{"compound": "sigma-5 (310)[001] symmetric tilt grain boundary in fcc Rh with Mg impurity", "system": "solute on the Rh site 0.6 Å away from the interface plane, boundary area of 0.91 nm² per solute atom", "method": "r2SCAN", "remark": "this method missed its lab check", "segregation energy from a substitutional site in bulk Rh (negative if bound) [eV]": 0.07}